Computed values

| Compound | Symmetry | Theory | Enthalpy of mixing ΔH_mix from the I4̄2m end members Cu₂ZnGeSe₄ and Cu₂ZnGeS₄ [meV/atom] |
|---|---|---|---|
| monoclinic ZnCu₂GeSe₂S₂ | C2 | HSE03 | 4.467 |